GeMg$_2$SiSr$_2$ (P4mm, #99), zinc dopant on a magnesium site, 1 in 8 by r2SCAN+SOC -> density of states within about 0.4 eV of the Fermi energy 0.096 states/eV per atom
As$_2$Ga$_5$PSb$_2$ (Cm, #8), (010)-oriented surface, 6.1 Å film by DFT-PBEsol (remark: doubtful: the gap is so narrow that the bands may be crossed or inverted) -> calculated band-gap energy 0.11 eV
CoMnNi$_6$Pt (Cm, #8) by BEEF-vdW -> density of states within about 0.4 eV of the Fermi energy 1.291 states/eV per atom, degree of spin polarisation around E$_F$ -43.47 %, highest spin magnetic moment among all atomic sites 3.255 Bohr magnetons
V2WMoTe8 (P3m1), neutral Te vacancy (site 7 of 8), 48-atom cell by rVV10 (remark: doubtful: the moment doesn't fit the electron count, so bands are partly filled on this k-mesh) -> total spin magnetic moment of the cell 5.078 Bohr magnetons, highest spin magnetic moment among all atomic sites 1.206 Bohr magnetons
KNbO3 (R-3) by DFT-HSE06 -> calculated band-gap energy 5.45 eV
In6NP3As2 (Cm) by DFT-PBEsol -> mean atomic volume 24.3 A^3/atom
cubic Laves phase Fe$_2$Hf by DFT-HSE06 -> density of states within about 0.4 eV of the Fermi energy 0.295 states/eV per atom, degree of spin polarisation around E$_F$ 48.07 %, highest spin magnetic moment among all atomic sites 2.935 Bohr magnetons
As$_3$Cs$_2$Mo$_3$ (P-6m2, #187), lead dopant on an arsenic site (site 2 of 2), 1 in 12 by DFT-HSE06 -> density of states within about 0.4 eV of the Fermi energy 0.334 states/eV per atom
calcium hydride iodide (P4/nmm, #129), 2D sheet, 3 layers by PBEsol+D3(BJ) -> ionization potential (IP) 6.34 eV
CaF$_6$GaLi (P312, #149), (11-20)-oriented surface, 5.1 Å film by sX-LDA -> electron affinity 2.87 eV
PtRu$_3$ (P6$_3$/mmc, #194) by DFT-HSE06 -> density of states within about 0.4 eV of the Fermi energy 0.819 states/eV per atom
Ti4CoZn3 (P4/mmm), (110) surface, 4.3 Å film by DFT-HSE06 (remark: doubtful: it includes the strain energy of another functional's geometry) -> E$_{surf}$ 1.50 J/m^2
stannite Cu$_2$GeHgS$_4$, (100)-oriented surface, 5.5 Å film by DFT-r2SCAN -> ionization potential (IP) 5.78 eV
AuPt$_5$V$_4$ (P4/mmm, #123), (110)-oriented surface, 7.6 Å film by DFT (LDA) -> work function Φ 4.88 eV
C$_2$Hf$_2$NTi (P3m1, #156), selenium dopant on a carbon site (next to 3 Hf and 3 Ti), 1 in 8 by DFT-PBEsol -> energy of substitution 1.48 eV
manganese monosulfide (Cmc2$_1$, #36), antimony dopant on a sulfur site, 1 in 16 by DFT-PBEsol (remark: doubtful) -> total spin magnetic moment of the cell 0.283 Bohr magnetons, highest spin magnetic moment among all atomic sites 3.745 Bohr magnetons